Simulation summary

Al at the (11-24)[1-100] symmetric tilt grain boundary of hcp Ru, solute concentration at the boundary of 1 atom/0.65 nm²; r2SCAN (remark: only its sign was checked against measurements; the host has moments that may be an artifact); ΔW_sep per solute atom (Rice-Wang), solute at the most stable site of either fracture surface, negative for embrittlement: -0.89 eV; change in work of separation per area, solute in the most favourable surface site on either side of the fracture: -0.22 J m-2
Sn at the Σ13 (510)[001] symmetric tilt grain boundary in bcc Mo, one solute atom per 0.76 nm²; r2SCAN (remark: only its sign was checked against measurements); ΔW_sep per solute atom (Rice-Wang), solute at the most stable site of either fracture surface, negative for embrittlement: -1.76 eV; change in work of separation per area, solute in the most favourable surface site on either side of the fracture: -0.37 J m-2
S at the Σ7 twist grain boundary on the (111) plane of fcc Cu, solute concentration at the boundary of 1 atom/1.16 nm²; PBEsol (remark: only its sign in r2SCAN was checked against measurements); ΔW_sep per solute atom (Rice-Wang), solute at the most stable site of either fracture surface, negative for embrittlement: -1.47 eV